DFT results

Compound	Case	Functional	Remark	Infrared intensity (per cell, field normal to the surface) [km/mol]
amorphous InGaZnO4 surface carrying 6.9 × 10¹⁴ OH/cm²	band of the antisymmetric N-C stretch of CH2 bonded to C and N (mixed with the rock of CH3 bonded to C; one mode per cell) at the reacting site before the step O-H* + O-SiH2(NEt2)* → (O)2SiH2* + HNEt2 (earlier: SiH2(NEt2)2 binds at O-H and loses NEt2 as HNEt2), simulation cell of 1.2 nm²	PBEsol	not checked against measurements; one small patch, and a learned potential made the glass	1.1
β-Si3N4(0001) with NH2 and NH coverages of 6.0 and 6.0 nm⁻²	band of the Hf-N stretch of N bonded to two C and Hf (mixed with the rock of CH3 bonded to N; one mode per cell) at the reacting site after the step N-H* + Hf(NMe2)4 → N-Hf(NMe2)3* + HNMe2, simulation cell of 1.5 nm²	r2SCAN+rVV10	not checked against measurements; the product may have lower forms; less sure, as it couples to atoms that were held	5.5
OH-terminated α-cristobalite SiO2(101) with 4.9 single Si-OH groups per nm²	band of the bend of OH bonded to Si (mixed with the Si-O stretch of OH bonded to Si; motion of the slab's own bonds; the 3rd highest in wavenumber of 3 such; one mode per cell) at the reacting site after the step O-H* + HfCp(NMe2)3 → O-Hf(C5H5)(NMe2)2* + HNMe2, simulation cell of 1.6 nm²	r2SCAN+rVV10	not checked against measurements; the product may have lower forms	1.7
hydroxylated m-HfO2(-111) (2.3 terminal OH and 2.3 μ-OH per nm²)	band of the bend of OH bonded to two Hf (the 5th highest in wavenumber of 5 such; one mode per cell) at the reacting site after the step O-H* + TiCl4 → O-TiCl3* + HCl, simulation cell of 1.3 nm²	r2SCAN+rVV10	not checked against measurements; the product may have lower forms	3.5
hydroxylated α-Al2O3(0001) surface with 15.3 bridging OH groups per nm²	band of the bend of OH bonded to two Al (the 3rd highest in wavenumber of 4 such; one mode per cell) at the reacting site after the step O-H* + MoF6 → O-MoF5* + HF, simulation cell of 1.4 nm²	rev-vdW-DF2	not checked against measurements; the product may have lower forms	5.9
pristine Co(0001) slab	band of the antisymmetric C-H stretch of CH3 bonded to C (2 modes per cell) at the reacting site after the step EtSH → SEt* + H* (EtSH dissociates at a bond to H), simulation cell of 0.8 nm²	r2SCAN+rVV10	not checked against measurements; the product may have lower forms	13
pristine W(110) slab	band of the C-O stretch of CO bonded to Mo (the 2nd highest in wavenumber of 3 such; one mode per cell) at the reacting site after the step Mo(CO)6 → Mo(CO)5* + CO*, simulation cell of 1.1 nm²	PBEsol	not checked against measurements; the product may have lower forms	0.1
TiN(111) surface with a complete O layer in place of the next N layer and H on a third of the O atoms	band of the O-H stretch of hydrogen-bonded OH bonded to three Ti (the higher in wavenumber of 2 such; one mode per cell) at the reacting site after the step O-H* + MoO2Cl2 → O-MoO2Cl* + HCl, simulation cell of 0.9 nm²	r2SCAN+rVV10	not checked against measurements; an idealized termination; the product may have lower forms	9.1
AlN(10-10) passivated with one OH group on every outermost Al and one H atom on every outermost N	band of the Al-O stretch of OH bonded to Al (mixed with the motion of the slab's own bonds; one mode per cell) at the reacting site after the step O-H* + Hf(NMe2)4 → O-Hf(NMe2)3* + HNMe2, simulation cell of 0.9 nm²	r2SCAN+rVV10	not checked against measurements; noisy force constants; the product may have lower forms	9.4
bare Ge(100), with buckled dimers (p(2×2))	band of the symmetric C-H stretch of CH3 bonded to C (4 modes per cell) at the reacting site after the step Hf(NEtMe)4 → Hf(NEtMe)3* + NEtMe*, 1.3 nm² cell	rev-vdW-DF2	not checked against measurements; the product may have lower forms	16
pristine Mo(110) slab	band of the antisymmetric deformation of CH3 bonded to Mo and Si (mixed with the umbrella of CH3 bonded to Mo and Si; the lower in wavenumber of 2 such; one mode per cell) at the reacting site after the step SiMe3(NMe2) → SiMe3* + NMe2*, simulation cell of 1.1 nm²	r2SCAN+rVV10	not checked against measurements; the product may have lower forms	0.5
Ru(0001) + 1/4 ML O (hcp hollows, 2×2)	band of the symmetric Ru-O stretch of O bonded to three Ru and Ti (the higher in wavenumber of 2 such; one mode per cell) at the reacting site after the step TiCl4 → TiCl3* + Cl*, simulation cell of 1.0 nm²	rev-vdW-DF2	not checked against measurements; the product may have lower forms	3.2